compound	case	theory	remark	Hf 4f7/2 core-level binding energy (CLBE, from the surface's pre-adsorption vacuum level, aligned to one measured peak) [eV]
pristine (001) facet of m-HfO2	surface Hf atom (bonded to 5 O, and to N of the adsorbate; 0.8 Å below the adsorbate-free surface's top heavy atom) beside intact adsorbed aniline, adsorbate coverage of 0.95 per nm²	r2SCAN ΔSCF on r2SCAN+rVV10 geometries	its lab check passed, but had no case like this; the surface is metastable, as it has a lower form; its calibration, in a metal, may not carry over; less sure for a transition metal in a compound	22.07